First-principles data

ordered In0.4Ga0.4Al0.2As0.8P0.2 (Cm); MACE-MPA-0+D3(BJ) (machine-learned potential); bulk modulus: 69 GPa